formula  symmetry  system  theory  lowest of the three local vibrational mode energies of S (host atoms fixed) [meV]  intermediate ħω of the three localized S modes in a rigid host lattice [meV]  energy of the highest of the three local vibrational modes of S in a frozen host lattice [meV]
cubic tungsten mononitride  No. 221  S interstitial migration, in its equilibrium configuration S kicks out a host N and occupies its site, at the rate-limiting transition state for 3D diffusion, S coordinated by 5 N and 4 W, host N displaced off-lattice  r2SCAN meta-GGA  34  45  47
tetragonal TiAlN₂  No. 141  S interstitial defect, another low-energy site, S kicks out an N and takes its site, S next to 3 Al, 3 Ti and 3 N, host N displaced off lattice sites, 0.07 Å from the nearest ideal N site  r2SCAN meta-GGA  46  53  62
orthorhombic iridium monosilicide  No. 62  S interstitial defect, ground-state configuration, 1 Si and 3 Ir around S, matrix Si forced out of lattice positions  r2SCAN meta-GGA  52  59  59
cubic titanium monocarbide  No. 225  S interstitial defect, competing low-energy geometry, S_C plus the kicked-out C in an off-lattice position, S coordination: 6 Ti + 3 C, d(S–nearest ideal C site) = 0.03 Å  r2SCAN meta-GGA  50  52  54